DFT results

According to r²SCAN, Bi_N at the (10-10) IDB* inversion domain boundary in InN (indium mononitride) (No. 186) (charge 0) has a Bader charge of Bi at the site nearest the fault plane of -0.76 e, a shortest interatomic distance from Bi at the site adjacent to the fault plane (closest site) of 2.651 angstrom, a Q_Bader(Bi), far from the fault of -0.72 e, a dNN(Bi) far from the fault of 2.663 angstrom and a defect relaxation volume away from the fault, in the bulk-like region of 28.0 Å³.
According to r2SCAN+rVV10, TiCl4 on the chlorinated monoclinic HfO2 (-111) surface (Cl: 2.3 terminal, 6.9 bridging per nm²) (coverage 0.76 per nm², intact) has a closest nonbonded Cl···Cl contact between adsorbate and surface of 3.49 angstrom and a largest change in Ti-Cl bond length on adsorption of 0.005 angstrom.
At the PBE0-D3(BJ)//ωB97X-D3(BJ) level, the gas-phase ion-pair formation e⁻ + GeMeCl2 → GeMeCl⁺ + Cl⁻ + e⁻ (remark: not checked against measurements) shows a thermodynamic energy threshold E_thr at 0 K of 7.88 eV.
According to r2SCAN+rVV10, Si2Cl6 adsorbed on amorphous Si3N4 with 4.3 NH2 and 4.3 NH per nm² (coverage 0.86 per nm², intact) (remark: one small patch, and a learned potential made the glass; the surface is metastable, as it has a lower form) has a shortest bond from adsorbate Si to surface N of 1.87 angstrom, a shortest H···Cl hydrogen-bond distance (surface N-H donor) of 2.35 angstrom, a largest change in Si-Cl bond length on adsorption of 0.218 angstrom and a largest change in silicon-silicon bond length on adsorption of 0.036 angstrom.
According to PBEsol on rescaled r2SCAN geometries (VASP), tellurium replacing gold at the intrinsic stacking fault on the (111) plane in cubic Au (Fm-3m, #225) (remark: not checked against measurements) has an E_seg at the site nearest the fault plane, negative for binding of -0.147 eV.
At the PBEsol level, diffusion of O-site C via O vacancies in C-type scandium sesquioxide (path: the lowest for long-range travel, charge 0) (remark: not checked against measurements) shows an activation barrier for hopping of 2.30 eV.
At the ωB97M-V/SMD//B3LYP-D4 with no outer waters level, aqueous-phase [Ta(C4H4O6)(OH)3(H2O)] (distorted octahedral, singlet, ligand bound by 1 alcohol O and 1 carboxyl O, protonated at alcohol O and carboxyl O; ligand, in any protonation state: L-tartrate) shows a Ta IAO atomic charge of 2.00 e, an intrinsic atomic orbital charge on the L-tartrate ligand of -1.03 e, a mean IAO charge of the hydroxo ligands of -0.37 e, a net charge on the water ligand from IAO population analysis of 0.13 e and an IAO charge on the most positive H of 0.436 e.
At the ωB97M-V//ωB97X-D3(BJ) level, the gas-phase electron-impact dissociative ionization SF4Cl + e⁻ → F⁺ + SF3Cl + 2e⁻ (remark: not checked against measurements) shows a thermodynamic energy threshold E_thr at 0 K of 19.25 eV.
According to optB88-vdW//r2SCAN+rVV10, the reaction O-H* + HfCpCl3 → O-HfCl3* + CpH (HfCpCl3 = trichloro(cyclopentadienyl)hafnium) on a-MoO3 surface (4.1 OH nm⁻²) representing the native oxide of molybdenum (1.46 nm² cell) (remark: r2SCAN+rVV10 missed its lab check on barriers; one patch of a glass that a learned potential made) has a surface reaction barrier starting from the adsorbed state of 1.45 eV and a transition-state energy referenced to the reactants at infinite separation of 0.24 eV.
At the r²SCAN level, an O atom (bonded to 2 In, 1 Ga and 1 Zn; 3.87 Å from the defect) at an O vacancy holding one H (charge -1; as H on metal; the missing O was bonded to 2 In and 1 Ga; nearest metals Ga at 1.5 Å, In at 1.7 Å, In at 2.3 Å, Ga at 3.8 Å and In at 3.9 Å) in a-InGaZnO (In:Ga:Zn = 2:1:1) (remark: not checked against measurements; a learned potential made the glass; metals trap two of the electrons, and in HSE06 such forms are almost never as stable as charge +1; without the cell's charged background, about 0.2 eV higher per unit of positive charge; with the core hole its sign may differ) shows an O 1s BE shift (initial state only) vs. mean O BE of the defect-free film of 0.10 eV and an O 1s binding energy shift without final-state effects, relative to the same atom in the absence of the defect of 0.08 eV.
According to scalar-relativistic ωB97M-V, an isolated system of one neutral magnesium atom and one neutral rhenium atom (lowest electronic state found, relative to the separate atoms) (remark: not checked against measurements; lacks spin-orbit coupling, which matters here) has an interaction energy ΔE_int at 2.6 Å of 0.390 eV.
According to r²SCAN, a Zn atom (with a share of the trapped electrons; neighbours O at 1.87 and 1.93 Å; nearest metal In at 2.57 Å; 2.35 Å from the defect) at an O vacancy (charge 0; the missing O was bonded to 1 In, 1 Ga and 2 Zn; nearest metals Zn at 2.1 Å, Ga at 2.2 Å, In at 2.3 Å, Zn at 2.4 Å and Zn at 3.0 Å) in low-density a-InGaZnO4 model with ρ = 4.75 g·cm⁻³ (remark: not checked against measurements; a learned potential made the glass; with the core hole its sign may differ) has a Zn 1s BE shift (initial state only) vs. mean Zn BE of the defect-free film of 0.80 eV and a Zn 1s binding energy shift without final-state effects, relative to the same atom in the absence of the defect of 0.53 eV.